Simulation summary

1. hafnon (HfSiO4), H interstitial next to La at the Hf position, charge +2, spin 1, about C1 symmetry, nucleus: H with 1 O at 0.99 Å and 1 La at 2.65 Å, part of the defect, 6.68 Å from the atom with the most spin: r2SCAN on HSE06 geometries (remark: the defect's images may have set the spin's place) isotropic ¹H hyperfine coupling a -0.05 MHz, axial ¹H hyperfine coupling b (A∥ = a + 2b) 0.17 MHz, net spin on the atom (in its Voronoi cell) 0.000 electrons
2. monoclinic ZrO2 [P21/c], Al on Zr's site next to interstitial H, charge +1, spin 1/2, about C1 symmetry, nucleus: H with 1 O at 0.97 Å, part of the defect, 3.08 Å from the atom with the most spin: DFT-HSE06 (remark: a lower, rearranged state exists) isotropic ¹H hyperfine coupling a -0.76 MHz, axial ¹H hyperfine coupling b (A∥ = a + 2b) 2.22 MHz, net spin on the atom (in its Voronoi cell) 0.000 electrons
3. beta-Ga2O3 [C2/m], H interstitial next to Zn at the Ga position, charge +1, spin 1/2, on the Ga site with 4 O at a mean 1.84 Å, about C1 symmetry, nucleus: H with 1 O at 1.02 Å, part of the defect, 3.27 Å from the atom with the most spin: DD-PBE0 on HSE06 geometries isotropic ¹H hyperfine coupling a 0.00 MHz, axial ¹H hyperfine coupling b (A∥ = a + 2b) 1.76 MHz, net spin on the atom (in its Voronoi cell) 0.000 electrons
4. quartz-type GeO2, H interstitial next to a Ge-site vacancy, charge 0, spin 1/2, about C1 symmetry, nucleus: H with 1 O at 0.97 Å, part of the defect, 2.2 Å from the atom with the most spin: DD-PBE0 on HSE06 geometries isotropic ¹H hyperfine coupling a 0.43 MHz, axial ¹H hyperfine coupling b (A∥ = a + 2b) 6.08 MHz, net spin on the atom (in its Voronoi cell) -0.001 electrons
5. w-AlN, H interstitial next to Zn at the Al position, charge -1, spin 1/2, about Cs symmetry, nucleus: H with 3 Al at 1.96 to 2.05 Å and 3 N at 2.07 to 2.14 Å, part of the defect and with the most spin: PBEsol on HSE06 geometries (remark: this charge is never the stable one) isotropic ¹H hyperfine coupling a 980 MHz, axial ¹H hyperfine coupling b (A∥ = a + 2b) 0.92 MHz, net spin on the atom (in its Voronoi cell) 0.485 electrons
6. bixbyite Y2O3, H interstitial next to the H interstitial, charge -1, spin 1/2, about C3 symmetry, nucleus: H with 4 Y at 2.31 Å and 6 O at 2.54 to 2.59 Å, part of the defect, 4.17 Å from the atom with the most spin: DFT-HSE06 (remark: this charge is never the stable one) isotropic ¹H hyperfine coupling a 0.54 MHz, axial ¹H hyperfine coupling b (A∥ = a + 2b) 0.86 MHz, net spin on the atom (in its Voronoi cell) 0.000 electrons
7. theta-Al2O3, H interstitial next to Hf at the Al position, charge +1, spin 1/2, on the Al site with 6 O at a mean 1.93 Å, about Cs symmetry, nucleus: H with 1 O at 1.09 Å and 1 Hf at 2.48 Å, part of the defect and with the most spin: DFT-HSE06 (remark: this charge is never the stable one) isotropic ¹H hyperfine coupling a 131 MHz, axial ¹H hyperfine coupling b (A∥ = a + 2b) 26.5 MHz, net spin on the atom (in its Voronoi cell) 0.347 electrons, net s spin on the atom (in its PAW sphere) 0.035 electrons, net p spin on the atom (in its PAW sphere) 0.019 electrons
8. Hf1 O4 Zr1 [Pc], H interstitial next to W at the Hf position, polar orthorhombic phase, Hf and Zr in alternate (001) planes, charge 0, spin 1/2, about C1 symmetry, nucleus: H with 1 W at 1.65 Å and 1 Zr at 2.39 Å, part of the defect, 1.65 Å from the atom with the most spin: DFT-HSE06 isotropic ¹H hyperfine coupling a -58.2 MHz, axial ¹H hyperfine coupling b (A∥ = a + 2b) 10.0 MHz, net spin on the atom (in its Voronoi cell) -0.012 electrons, net s spin on the atom (in its PAW sphere) -0.015 electrons
9. cubic B1 N1 [F-43m], H interstitial next to C at the N position, charge -1, spin 1/2, about Cs symmetry, nucleus: H with 1 N at 1.04 Å and 1 B at 1.39 Å, part of the defect, 1.39 Å from the atom with the most spin: PBEsol on HSE06 geometries (remark: this charge is never the stable one) isotropic ¹H hyperfine coupling a 9.56 MHz, axial ¹H hyperfine coupling b (A∥ = a + 2b) 17.8 MHz, net spin on the atom (in its Voronoi cell) 0.053 electrons